Computed values

Sn6Si5Ge (Cm) by r²SCAN+D3(BJ) -> CBM effective mass 0.13 mₑ
Tl2AsPF8 (C2) by DFT-PBEsol -> CBM effective mass 1.52 mₑ
Al4PAs2Sb (P-42m) by DFT (LDA) -> CBM effective mass 0.19 mₑ
YSeF (yttrium fluoroselenide) (P63mc) by SCAN -> CBM effective mass 1.16 mₑ
Mg2Cd3ZnTe6 (C222) by MGGAC -> CBM effective mass 0.19 mₑ
Na2PbOTe (P4/mmm) by DFT-r2SCAN -> CBM effective mass 0.12 mₑ
AcScWO6 (P312) by r²SCAN+D3(BJ) -> CBM effective mass 2.25 mₑ
AgBa2Br5 (C2/c) by DFT-PBEsol -> CBM effective mass 0.35 mₑ